thermal (plasma-free) ALD of Mo on Mo(110), MoO2Cl2 + H2 chemistry, doses: 10 Pa for 2 s then 100 Pa for 10 s, with 5 s purges by a mean-field microkinetic model on r2SCAN+rVV10//rev-vdW-DF2 (worse than guessing on published processes) (remark: this model missed its lab check; saturation is unsure, as dense layers rebuild the surface; no growth of Mo; that may be false, as this functional puts deposition too far uphill; not yet steady) -> net growth per cycle (GPC) of Mo at 100 °C 0.0056 atoms/nm²